## ordered In0.5Ga0.5P (P3m1), (11-20) face, 6.0 Å thick film
DFT-PBEsol results
γ_surf: 0.68 J/m2